[GGA-PBEsol] Ni₃Si₂ (P-6m2, #187): theoretical bandgap = 0.00 eV